Calculations on CCHCHCC/Ru(0001) with rev-vdW-DF2 yield a shortest bond from adsorbate C to surface Ru of 1.97 Å, a longest C-C bond length within the adsorbate of 1.43 Å and a longest C-H bond length within the adsorbate of 1.10 Å.